Calculated properties

(101) face of α-cristobalite (SiO₂) bearing 4.9 single silanols (≡Si–OH) per square nanometre, reaction O-Si(SiCl3)Cl2* + tBuOH → O-Si(SiCl3)Cl(OtBu)* + HCl (co-reactant's ligand exchange; following O-H* + Si2Cl6 → O-Si(SiCl3)Cl2* + HCl; the grafted Si is bonded to one O of the surface; SiCl3 = trichlorosilyl), lateral cell size 1.63 nm² by r2SCAN+rVV10 (remark: not checked against measurements) → energy of adsorption of the unreacted species (exothermic taken as negative) -0.88 eV, net energy change from isolated reactants to isolated products -0.36 eV, reaction energy from isolated reactants to adsorbed products (before desorption) -0.85 eV, energy of desorption of the volatile reaction product 0.49 eV
beryllium- and germanium-codoped wurtzite GaN, with 8.33% and 8.33% of cation sites occupied, respectively, zero stress, single Ga₄₀Be₄Ge₄N₄₈ SQS, homogeneous polarization switching via the nonpolar h-BN-like phase by r2SCAN+rVV10 (remark: not checked against measurements) → transition-state energy for polarization switching, relative to the initial polar state 453.5 meV per formula unit, energy of the switched state referenced to the as-built state, dopants staying on the same sites -0.9 meV per formula unit, spontaneous polarisation along c, taken as half the switched charge 136.7 μC/cm2
gaseous ZnC7H14O, the monomer of Zn4(C5H9O)4(Et)4 (C5H9O has SMILES [O-]CC1CCC1), from the I41/a polymorph, 2 formula units per primitive cell by rev-vdW-DF2 → total dipole moment 1.72 D, lowest harmonic vibrational frequency 14 cm^-1
AlRh (space group Pm3̄m), randomly distributed Ni_Rh substitutional defects, concentration 6% on the rhodium sublattice, 2.8 per 100 sites overall by LDA on PBEsol geometries → Fermi-level DOS per atom 0.36 states/(eV atom)
short-circuited Mo(110)/Pca2_1-Hf₀.₅Zr₀.₅O₂(001)/Mo(110) heterostructure, 8 cation planes thick, ordered alloy, bcc Mo strained to fit the film, single domain, polarization counted from cubic fluorite, with Sn in place of all the outermost cations at its top interface, polarized away from the top interface by r2SCAN+rVV10 (remark: not checked against measurements; an interface reacted) → top-interface CBO shift from the stoichiometric-interface value 0.81 eV
bare (111)-oriented copper surface, Co atom (bonded to 4 C, and to 3 Cu of the surface; one of 2 alike) of intact adsorbed dicobalt hexacarbonyl tert-butylacetylene, surface coverage 0.67 nm⁻² by RPBE ΔSCF on r2SCAN+rVV10 geometries (remark: not checked against measurements; partly dissociated, with a bond stretched by over 18%; less sure for a transition metal in a compound) → core-level Co 2p3/2 binding-energy shift (relative to Co bonded to 5 C and Co in gaseous CCTBA, after adding the adsorbate-free surface's work function) -2.71 eV
Ni(iPr-amd)2* → Ni(CH₃CH(CH₂)NC(CH₃)NCH(CH₃)CH₃)(iPr-amd)* + H* on the mixed Al/Ni-terminated NiAl(110) surface bearing 2.4 CH₃ per nm², 1.64 nm² cell, iPr-amd: N,N'-diisopropylacetamidinate by RPBE//rev-vdW-DF2 (remark: the clean surface was searched harder than the layer; DFT didn't follow the whole path; it binds differently on the clean surface) → transition-state destabilization relative to the clean surface, both energies referenced to the gas (positive = less stable) 0.07 eV
AlH2(N(CH3)2) adsorbed on Al/Cu-terminated θ-CuAl2(101) by r2SCAN+rVV10//rev-vdW-DF2 (remark: the same calculation in rev-vdW-DF2 missed its lab check) → energy of adsorption (negative = exothermic) -2.38 eV, ΔE_form (ref. Al(s), CH₄(g), NH₃(g), H₂(g)) 0.36 eV
V_O near the interfaces of SiO₂ on polar-terminated GaN, 2.5 Å from the Ga-face GaN (0001) interface (interface 1) into the amorphous SiO₂ by r2SCAN (remark: one site in one model; shallow levels aren't counted; the defect moves or rebonds away from this site) → lowest-energy charge state with the Fermi level at the GaN valence band edge 2 e, most stable defect charge when the Fermi energy is at the bottom of the GaN conduction band 0.00 e
octafluorocyclobutane adsorbed on chlorinated monoclinic HfO2(-111), with 2.3 terminal Cl and 6.9 bridging Cl per nm², non-dissociative adsorption, θ = 0.76 nm⁻² by RPBE-D3//r2SCAN+rVV10 (remark: not checked against measurements) → adsorption energy, defined as E(adsorbate/surface) − E(surface) − E(free adsorbate) -0.22 eV
Ge, pair made of carbon on a lattice site and carbon on a lattice site (C_Ge–C_Ge), net spin moment: 0 μB for charge 0, 1 μB for charge -1 by DD-r2SCAN (remark: the pair isn't bound at some charges; one vibration describes it poorly; from an extrapolated curve; such values missed their lab check) → HR factor, q = 0, starting at the q = -1 geometry 9.7, HR factor, q = -1, starting at the q = 0 geometry 63
amorphous In-Ga-Zn oxide (In:Ga:Zn = 2:3:1), O atom (bonded to 1 In, 1 Ga and 2 Zn; to 2 In, 1 Ga and 1 Zn without the defect; 2.45 Å from the defect) at interstitial H (charge -1; as H on metal; nearest metals In at 1.8 Å, Ga at 1.9 Å, In at 2.5 Å, Zn at 2.6 Å and In at 3.2 Å) by r2SCAN (remark: not checked against measurements; a learned potential made the glass; usually not the lowest form at this charge; without the cell's charged background, about 0.2 eV higher per unit of positive charge; with the core hole its sign may differ) → O 1s BE shift (initial state only) vs. mean O BE of the defect-free film 0.57 eV, initial-state oxygen 1s core-electron binding energy minus that of the same atom without the defect -0.08 eV
restructured form of adsorbate-free C54-TiSi₂(001) after adsorbing 5.1 F per nm², A = 1.57 nm² per surface cell by r2SCAN+rVV10 (remark: a rebuilt layer, which a real surface needn't reach) → WF 6.05 eV, ΔWF vs. unmodified surface 1.54 eV
MgO, substitutional scandium impurity at the magnesium site (Sc_Mg), net spin moment: 0 μB for charge +1, 1 μB for charge 0 by HISS (remark: the carrier changes its orbital on the way; such barriers missed their lab check, and real ones can be far lower) → Marcus electron-capture barrier, q = +1 0.03 eV
α-Al₂O₃(0001), clean to start with, with oxygen replaced by 2 chlorine atoms at 2.9 per nm², recoil ejection of Cl from the surface, momentum imparted along the outward normal to Cl lying 0.24 Å below the uppermost atom and held to the surface by 2 Cl-Al bonds, 1.37 nm² surface cell at 0 K by r2SCAN molecular dynamics (remark: not checked against measurements; the fragment may still share charge with the slab where its flight was stopped) → outward kinetic energy of escaped chlorine (estimated, 7.816 eV recoil) 0.22 eV
amorphous ternary oxide containing indium and zinc in a mole ratio of 1 to 3, In atom (bonded to 5 O; 2.99 Å from the defect) at an O vacancy with one H 3.4 Å away (charge -1; as H on metal; the missing O was bonded to 3 In and 1 Zn; the metals nearest to the vacant site are In at 1.7 Å, Zn at 2.0 Å, Zn at 2.2 Å, Zn at 2.7 Å and Zn at 3.0 Å) by HSE06 on r2SCAN geometries (remark: such values missed their lab check, which had only other elements; a learned potential made the glass; it may ionize in a larger cell; metals trap two of the electrons, and in HSE06 such forms are almost never as stable as charge +1) → QCC C_Q for In-115 187 MHz